r2SCAN+rVV10 predicts that the reaction CoCp2 → C10H9Co* + H* (by C-H scission; CoCp2 = bis(cyclopentadienyl)cobalt) at a full inhibitor layer of (dimethylamino)trimethylsilane (bound by SiMe3(NMe2) → SiC5H14N* + ½ H2; 2.0 per nm²), less one molecule per cell, on bare Co(0001) (1.47 nm² cell) (remark: its electronic state is in doubt) has a Bader charge on the reacting Co atom in the transition state of 0.03 e, a Bader charge on the reacting C atom in the transition state of -0.22 e and a Bader charge on the reacting H atom in the transition state of -0.04 e.